Calculated properties

Task: estimate the PBEsol result for the (110) face of cubic ErPd₂Sn in Fm3̄m (t_film = 4.7 Å).
Answer: E_vac − E_F 3.08 eV

Q: What does r2SCAN give for the (11-20) surface of TiSe in P-6m2 (10.1 Å film)?
A: The E_vac − E_F is 3.79 eV.

Task: estimate the PBEsol result for a slab cut parallel to the (010) plane of TiPd (~11 Å thick, indexed on the ordered crystal's axes).
Answer: E_vac − E_F 4.28 eV

Task: estimate the LDA result for a sheet of TiNiSnS3 in P21/m (2 layers).
Answer: E_vac − E_F 4.22 eV

Task: estimate the HSE06 result for the (100) surface of BaZn3Ga in I4mm (6.7 Å film).
Answer: E_vac − E_F 3.17 eV

Q: What does LDA give for a slab cut parallel to the (101̄0) plane of MgSc₃In₂ (film thickness ~9 Å, {211}-oriented with respect to the parent cubic axes)?
A: The E_vac − E_F is 3.33 eV.

Q: What does PBEsol give for the (110) face of tetragonal La₃RhSe₂ in I4/mmm (t_film = 12.1 Å)?
A: The E_vac − E_F is 2.77 eV.

Q: What does r2SCAN give for the (001) face of monoclinic Rh₂In₅ in C2/m (t_film = 14.3 Å)?
A: The E_vac − E_F is 4.06 eV.

Task: estimate the r2SCAN+D3(BJ) result for the (10-10) surface of Ag5Cu4 in P31m (16.5 Å film).
Answer: E_vac − E_F 4.20 eV

Q: What does WC give for the (100) surface of SrMgIn3 in I-4m2 (9.3 Å film)?
A: The E_vac − E_F is 3.28 eV.

Q: What does optPBE-vdW give for the (010) surface of Co2PtNi3 in Amm2 (7.7 Å film)?
A: The E_vac − E_F is 4.87 eV.

Task: estimate the PBEsol result for the (0001) face of rhombohedral La₂Pd₆B in R3̄m (t_film = 20.5 Å).
Answer: E_vac − E_F 3.99 eV

Task: estimate the LDA result for a neutral In vacancy (5-fold site) in a sheet of In2SSeTe (35-atom cell) (remark: doubtful: the cells may differ in a second way, such as a distortion that only some of them made, so their differences needn't come from the stated change).
Answer: E_vac − E_F 4.87 eV

Task: estimate the HSE06 result for the (010) face of monoclinic CrPtNi₃ in C2/m (t_film = 5.4 Å).
Answer: E_vac − E_F 4.70 eV

Task: estimate the r2SCAN result for the (110) face of monoclinic Pt₅Al in C2/m (t_film = 10.9 Å).
Answer: E_vac − E_F 5.13 eV

Task: estimate the PBEsol result for the (100) face of tetragonal ZrCu₂Si₂ in I4/mmm (t_film = 7.4 Å).
Answer: E_vac − E_F 4.66 eV